{"compound": "InCp adsorbed on α-cristobalite SiO2(101) with 4.9 single silanols per nm²", "system": "coverage 0.61 per nm², intact", "method": "ωB97M-V//r²SCAN+rVV10", "remark": "the same calculation in r2SCAN+rVV10 missed its lab check", "adsorption energy (negative if bound) [eV]": -0.68}
{"compound": "Cr(CO)6/α-Al2O3(0001) adsorption system, fluorinated surface with 15.3 bridging fluorine atoms/nm²", "system": "coverage 0.73 per nm², intact", "method": "rev-vdW-DF2//r²SCAN+rVV10", "remark": "not checked against measurements", "adsorption energy (negative if bound) [eV]": -0.29}
{"compound": "acetylacetone (enol) adsorbed on Si(100)-(2×1), with one F on each dimer atom", "system": "coverage 0.85 per nm², intact", "method": "r²SCAN+rVV10", "remark": "not checked against measurements", "adsorption energy (negative if bound) [eV]": -0.77}
{"compound": "MeOH adsorbed on bare monoclinic HfO2(-111)", "system": "coverage 0.76 per nm², intact", "method": "RPA+rSE@PBEsol//r²SCAN+rVV10", "remark": "not checked against measurements", "adsorption energy (negative if bound) [eV]": -1.51}